Simulation summary

When Pd single atom on defective free-standing 1H-MoS2 monolayer with a four-atom vacancy (1 Mo + 3 neighbouring S) cut from the upper side (landing site for approach from below) is calculated with r2SCAN+rVV10 (remark: this method missed its lab check), the height above the sheet's mid-plane is -1.44 Å.
We ran harmonic transition-state theory on RPBE//rev-vdW-DF2 on the reaction CCHCHCHC(C)CC* → CCHCHCHCC* + C2* on Mo(321) and found that its log10 of the forward rate constant in s⁻¹ (200 °C) is 9.8, its log10 of the forward rate constant in s⁻¹ (300 °C) is 10.5, its log10 of the forward rate constant in s⁻¹ (400 °C) is 10.9 and its log10 of the backward rate constant in s⁻¹ (300 °C, per site at unit coverages) is 2.2.
When single-layer SnSe with the SnS-type structure (under -4% biaxial strain, relaxed from a polar initial structure) is calculated with r2SCAN+rVV10 (remark: not checked against measurements), the valence band maximum relative to the vacuum above (at 0.74 of the way from Γ to X) is -4.402 eV and the conduction band minimum relative to the vacuum above (at Γ) is -3.298 eV.
When interstitial Ni in ZrB2 (P6/mmm) is calculated with PBEsol on r2SCAN geometries (remark: not checked against measurements; may not be converged with the cell's size; it pushes an atom of B off its site), the solution energy (against bulk Ni) is 5.80 eV.
We ran RPBE//rev-vdW-DF2 on *SiClI → *SiI + *Cl on the Ni/Si-terminated NiSi(111) facet (remark: not checked against measurements; the surface itself rearranges; a bond is so stretched that an adsorbate may be little more than its pieces) and found that its reaction energy (each species adsorbed separately) is -0.91 eV.
When the coherent twin boundary on (111) in GaAs (F-43m) (a rotation twin, with 10×10²⁰ free holes per cm³) is calculated with LDA on r2SCAN geometries (remark: not checked against measurements), the fault energy is 23.2 mJ/m².
When a C atom (in C6H17N2OZr; bonded to 3 H and C; one of 2 alike) of the adsorbed product of the step O-Zr(NEtMe)3* + H2O → O-Zr(NEtMe)2(OH)* + HNEtMe (earlier: Zr(NEtMe)4 binds at O-H and loses NEtMe as HNEtMe) on silanol-terminated SiO2 (α-cristobalite, (101) face) with 4.9 single ≡Si–OH sites per nm² (adsorbed at an areal density of 0.61/nm²) is calculated with r2SCAN ΔSCF on r2SCAN+rVV10 geometries (remark: its lab check passed, but had no case like this; the product may have lower forms), the core-level C 1s binding energy (from the vacuum level of the adsorbate-free surface, calibrated to one measured line) is 289.72 eV.
When monoclinic HfO2, space group P21/c, doped with gadolinium (6.25% of cation sites) and containing 1.56% compensating oxygen vacancies (in-plane lattice fixed to the polar phase's (111) plane at 0% biaxial strain, most stable orientation of this phase, one Hf30Gd2O63 special quasirandom structure) is calculated with r²SCAN (remark: not checked against measurements; the monoclinic phase is strongly distorted), the shortest edge of the pseudocubic cell is 5.091 Å, the middle edge of the pseudocubic cell is 5.195 Å and the longest edge of the pseudocubic cell is 5.407 Å.
We ran transition-state theory on rev-vdW-DF2//r2SCAN+rVV10 on the reaction MoF6 → MoF5* + F* at a full inhibitor layer of bis(dimethylamino)dimethylsilane (bound by SiMe2(NMe2)2 → SiC4H12N* + C2H6N*; 1.3 per nm²), less one molecule per cell, on clean tungsten (110) surface (1.48 nm² supercell, gas pressure 10 Pa) (remark: not checked against measurements; from a constrained structure, not a true saddle; with estimated vibrations) and found that its log10 of the net rate per site in s⁻¹, ignoring competing reactions (250 °C) is 4.2, its log10 of the net rate per site in s⁻¹, ignoring competing reactions (400 °C) is 4.1 and its log10 of the net rate per site in s⁻¹, ignoring competing reactions (550 °C) is 4.1.
When the gas-phase dissociation Ir(hfac) → Ir + hfac (hfac: hexafluoroacetylacetonato) is calculated with ωB97M-V//ωB97X-D3(BJ) (remark: not checked against measurements; includes a large, rough spin-orbit shift), the bond dissociation energy at 0 K is 3.35 eV.
We ran r²SCAN on an Al atom inserted into amorphous Si4O5N2 (charge q = +2, EF − E_VBM = Eg/2, mean of the per-cell minimum-energy sites) (remark: not checked against measurements; a learned potential made the glass; charge or spin leaves the guest in some cells) and found that its solution energy (against bulk Al) is 2.23 eV and its solution energy (against a free Al atom) is -1.36 eV.
We ran r²SCAN on an O atom (bonded to 1 In, 1 Ga and 1 Zn; 2.85 Å from the defect) at an O vacancy holding one H (charge +1; as H on metal; the missing O was bonded to 1 In and 2 Ga; nearest metals Ga at 1.7 Å, In at 2.2 Å, Ga at 2.5 Å, Zn at 3.0 Å and Ga at 3.5 Å) in low-density a-InGaZnO4 (ρ = 5.53 g/cm³) (remark: not checked against measurements; a learned potential made the glass; without the cell's charged background, about 0.2 eV higher per unit of positive charge; with the core hole its sign may differ) and found that its initial-state O 1s binding-energy shift (relative to its element's mean in the defect-free film) is -0.26 eV and its initial-state O 1s binding-energy shift (relative to the same atom without the defect) is 0.04 eV.
We ran ωB97M-V//ωB97X-D3(BJ) on the gas-phase dissociation MgBr(NH2) → Mg(NH2) + Br (remark: not checked against measurements) and found that its bond dissociation energy at 0 K is 4.25 eV.
When the removal of one surface atom as GeHBr(g) on bare buckled-dimer Ge(100), p(2×2) cell, following HBr adsorption to 4.7 × 10¹⁴ molecules cm⁻² (1.28 nm^2 surface supercell) is calculated with r2SCAN+rVV10 (remark: not checked against measurements; a rebuilt layer, which a real surface needn't reach; an upper bound), the removal energy (at the easiest site found, with any ligands taken from the surface) is 3.26 eV.
When Al_Ta in the TaN(001)/m-HfO2(001)/TaN(001) stack (electrode surface layer at interface 1, local coordination 4×N + 1×O, areal concentration 7.5×10¹³ cm⁻²) is calculated with HSE06 (remark: one site in one model; includes a wider rearrangement of the stack; another form of the defect shifts it differently; only its sign was checked against measurements), the shift of the electron barrier (positive if the effective work function rises) is -0.16 eV.
We ran scalar-relativistic CCSD(T) on the isolated neutral Sc–Sn diatomic system (for the lowest-energy unrestricted determinant found) (remark: unlike r2SCAN's) and found that its net number of unpaired spins (0.5 Å apart) is 1 and its net number of unpaired spins (2.4 Å apart) is 3.